Calculated properties

Within r2SCAN+rVV10//rev-vdW-DF2, NH$_{3}$(ads) → NH$_{2}$(ads) + H(ads) on the Rh(111) surface (remark: the same calculation in rev-vdW-DF2 missed its lab check; the slab's lower magnetic state isn't used) is found to have an activation barrier relative to the adsorbed reactant of 1.38 eV and an E$_{a}$,app (from the gas-phase reactant) of 0.12 eV. Within r2SCAN, Al on Zn's site next to a vacancy of O in InGaZnO4 (P2/m) (with its cations ordered, on the O site with 2 Ga + 2 Zn neighbours at a mean 2.03 Å, net spin 1 μB at charge +2 and 0 μB at charge +1, in a metastable form at charge +2) (remark: one charge is never the lowest (negative U); the pair isn't bound at some charges) is found to have a ΔQ in the one-dimensional configuration coordinate diagram (+2/+1) of 4.86 amu^½ Å and a ΔR$_{max}$ between charge states +2 and +1 of 0.27 angstrom. The band of the bend of GeH bonded to three Si (2 modes per cell) at the reacting site before the step H* + H* → H2(g) (at neighbouring atoms of two dimers in one row (Si-H and Ge-H)) on otherwise unpassivated Si(001)-2×1 surface (simulation cell of 2.4 nm²) was studied in rev-vdW-DF2 (remark: not checked against measurements), where its IR intensity per cell from the dynamic dipole normal to the surface equals 0.0 km/mol. Within transition-state theory on rev-vdW-DF2//r2SCAN+rVV10, H2 adsorbed on a full inhibitor layer of acetic acid (bound by AcOH + OH* → C2H3O2* + H2O; 4.5 per nm²) on hydroxylated m-ZrO$_{2}$($\bar{1}$11) with 4.5 bridging OH/nm² (surface cell area 1.33 nm², p = 10 Pa) (remark: r2SCAN+rVV10 missed its lab check on layers' densities and losses) is found to have a log₁₀ of the equilibrium fractional surface coverage of the undissociated molecule at 250 °C, reactions excluded of -7.9. Within r2SCAN+rVV10 with PBEsol's Born charges and ε∞, Ruddlesden-Popper Sr4Ti3O10 ((001) film at +1% biaxial strain, space group Fmm2, the ideal Ruddlesden-Popper cell's axes a ≤ b, single domain at 0 K and fixed strain) (remark: this method missed its lab check; functionals disagree on whether it's polar; the cell is polar, so this may be a frozen ferroelectric's response) is found to have a smallest principal static dielectric constant ε$_{s}$,min of 33.6, a principal static dielectric constant ε$_{2}$ (ε$_{1}$ ≤ ε$_{2}$ ≤ ε$_{3}$) of 244 and a max. principal static k-value of 449. a single F-for-O substitution in an amorphous oxide with cation composition In:Ga:Zn = 5:1:3 (O site, pre-defect bonds 1.91/1.98 Å to Zn and 2.16/2.23 Å to In, E$_{F}$ = E$_{C}$, vs. ½F$_{2}$ and ½O$_{2}$) was studied in HSE06 (remark: a learned potential made the glass; not checked against measurements; one site in one model), where its formation energy in charge state +1 equals -0.64 eV and its formation energy in charge state -1 equals 2.56 eV. Within HSE06, a pair made of a carbon dopant on a nitrogen site and a boron dopant on a silicon site in β-Si$_{3}$N$_{4}$ (charge -1, spin 1/2, on the N site with 3 Si at a mean 1.73 Å, about Cs symmetry, nucleus: N with 3 Si at 1.73 to 1.74 Å, 2.86 Å from the atom with the most spin, mean of 2 alike) is found to have a p contribution to the site's PAW-sphere spin magnetisation of 0.034 electrons. Within a mean-field microkinetic model on optB88-vdW//rev-vdW-DF2 (worse than guessing on published processes), thermal ALD of Ru on Ru(0001) using Ru(DMPD)(EtCp) followed by N$_{2}$O (doses: 10 Pa for 2 s then 100 Pa for 10 s, with 5 s purges, dmpd: 2,4-dimethylpentadienyl) (remark: this model missed its lab check; the model has no sink for the precursor's carbon, so any that stays limits growth; self-limited growth) is found to have a net GPC (Ru, 400 °C) of 1.5 atoms/nm². Within LC-ωPBE-D3(BJ)/SMD//B3LYP-D4 with no outer waters, the aqueous conversion of [Fe(C7H6N2)(OH)(H2O)4]²⁺ (octahedral, sextet, ligand bound by 1 ring N, protonated at ring N) to [Fe(C7H6N2)(OH)(H2O)3]²⁺ (trigonal bipyramidal, sextet, ligand bound by 1 ring N, protonated at ring N) (balanced by liquid water; ligand, in any protonation state: benzimidazole) (remark: not checked against measurements) is found to have a standard Gibbs energy difference (products − reactants) at 25 °C of 12.0 kJ/mol. Ru$_{65}$O$_{35}$ in amorphous form (amorphized by a melt-quench cycle) was studied in PBEsol (remark: not fully relaxed; a learned potential made the glass), where its mass-to-volume ratio m/V equals 9.65 g cm⁻³. the two-HF pathway for Si–O cleavage in the Si(OSiH$_{3}$)$_{3}$-OH model of SiO$_{2}$ in aqueous solution (1 M pre-complexed etchant, +3 explicit H2O, associative route) was studied in ωB97M-V/SMD//B3LYP-D4 (remark: this method missed its lab check; the change with temperature is unreliable), where its Gibbs free energy of activation ΔG‡ at 80 °C for the greatest climb from the reactants or any previously reached minimum equals 77.5 kJ/mol and its per-bond log10 TST rate (rate in s⁻¹) for 1 M preassociated etchant at T = 80 °C equals 1.4. A Ga atom (bonded to 4 O; 3.64 Å from the defect) at interstitial H (charge -1; as a hydroxyl; nearest metals Ga at 2.6 Å, In at 2.6 Å, Ga at 2.6 Å, In at 2.7 Å and Ga at 3.1 Å) in amorphous In-Ga-Zn oxide (In:Ga:Zn = 2:2:1) was studied in HSE06 on r2SCAN geometries (remark: such values missed their lab check; a learned potential made the glass; it may ionize in a larger cell; metals trap two of the electrons, and in HSE06 such forms are almost never as stable as charge +1), where its gallium-71 quadrupolar coupling C_Q equals 8.7 MHz. Within LAK on r2SCAN geometries, a Ga atom (bonded to 4 O; 3.38 Å from the defect) at an O vacancy (charge +2; the missing O was bonded to 2 Ga and 1 Zn; nearest metals Ga at 1.9 Å, Ga at 2.0 Å, Zn at 2.2 Å, Zn at 3.1 Å and Ga at 3.2 Å) in gallium zinc oxide (amorphous, 1 Ga per 1 Zn) (remark: such values missed their lab check; a learned potential made the glass; the sign means little, as η is near 1) is found to have a gallium-71 quadrupolar coupling C_Q of -14.5 MHz. Within BEEF-vdW on rescaled rev-vdW-DF2 geometries, the Br_Si defect 2.6 Å beneath the Si-terminated MnP-type RhSi(011) surface (indexed with b < a < c) (remark: the same calculation in rev-vdW-DF2 missed its lab check on pure metals; reference state: a whole plane shifted sideways, so it may depend on the slab's size) is found to have an impurity segregation energy, E(this site) − E(same site type 4.2 Å deep) of 0.55 eV. Cu/Mg(0001) (single adatom) was studied in transition-state theory on RPBE with r2SCAN+rVV10's prefactor (remark: the same calculation in r2SCAN+rVV10 missed its lab check on barriers; only a scale, as the barrier is under 3 kT), where its hop frequency per pathway in the easiest direction at 25 °C equals 7e+11 s⁻¹, its hop frequency per pathway in the easiest direction at 100 °C equals 8.7e+11 s⁻¹, its hop frequency per pathway in the easiest direction at 250 °C equals 1.1e+12 s⁻¹ and its hop frequency per pathway in the easiest direction at 400 °C equals 1.3e+12 s⁻¹. Within optB88-vdW//r2SCAN+rVV10, the reaction MoCl5 → MoCl4* + Cl* at a full inhibitor layer of aniline (bound by aniline → C6H6N* + H*; 1.7 per nm²), less one molecule per cell, on unpassivated a-HfO$_{2}$ slab without adsorbates (supercell area of 1.19 nm²) (remark: not checked against measurements; one patch of a glass that a learned potential made; the reference layer relaxed to a lower form) is found to have a reaction energy from the separated reactants to the adsorbed products of -2.80 eV.